Computed values

Formula & Symmetry & System & Functional & Remark & Result \\
\hline
Ge$_{2}$BiSbTe$_{5}$ & Cm & -2.25% biaxial strain in the (001) plane, other dimensions held & PBEsol & - & strain energy per atom 11.48 meV atom⁻¹; average in-plane normal stress (+ tensile, − compressive) -2.765 GPa \\
GeBi$_{2}$Sb$_{2}$Te$_{7}$ & P$\bar{3}$m1 & +1% biaxial strain in the (0001) plane & rev-vdW-DF2 & - & unit-cell parameter a 4.391 Å; unit-cell edge length c 23.50 Å; calculated density 6.888 g cm⁻³; average nearest-neighbor distance ⟨d$_{NN}$⟩ 3.070 Å; shortest bond length from Sb to its first coordination sphere 3.042 Å; d$_{max}$ from Sb to its first coordination shell 3.210 Å \\
CrNbN$_{2}$ & P$\bar{6}$m2 & - & PBEsol & not the ground state & net magnetization 0.27 μ_B/atom \\
BaBeSe$_{2}$ & P3m1 & - & PET-OMat-S+D3(BJ) (machine-learned potential) & - & single-crystal elastic constant C11 34.13 GPa; single-crystal elastic constant C12 25.85 GPa; single-crystal elastic constant C13 26.66 GPa; single-crystal elastic constant C33 114.3 GPa; single-crystal elastic constant C44 -114.6 GPa \\